Within PBEsol+D3, Ge1 Se1 Te1 (I2<sub>1</sub>2<sub>1</sub>2<sub>1</sub>) (remark: doubtful: it relaxed to a cell whose proportions differ from the given one's by over 8%) is found to have a volume per atom of 29.0 Å3/atom.